Computed values

LDA predicts that Ir3Co4Rh [P4mm] has a net magnetization of 0.60 Bohr magnetons per atom.

OFR2 predicts that Sc3CoPt2 [P4/mmm] ((001) plane strained biaxially by -0.75%) (remark: doubtful) has a net magnetization of 0.12 Bohr magnetons per atom.